First-principles data

YBi2O4Cl (P4/mmm), uniaxially strained by +2.25% along [001], zero transverse strain by PET-MAD-S 1.6 (machine-learned potential) => energy relative to the unstrained structure 2.181 meV per atom, longitudinal stress in uniaxial tension (+) or compression (−) 1.815 GPa
BaPbN2C2S2Cl2 (Pm), -1.6% [010] uniaxial strain by DFT (PBEsol) => energy relative to the unstrained structure 0.480 meV per atom, longitudinal stress in uniaxial tension (+) or compression (−) -0.414 GPa